At the hybrid DFT (HSE06) level, BaMg2N2 [#164] (12 GPa) shows a calculated minimum direct band gap of 2.147 eV.
According to HSE12, AgCuZnSiSe4 [#82] (+1% biaxial strain in (100), no Poisson relaxation) has a calculated minimum direct band gap of 1.755 eV, a strain energy Es of 1.837 meV/atom and an average in-plane normal stress (+ tensile, − compressive) of 1.259 GPa.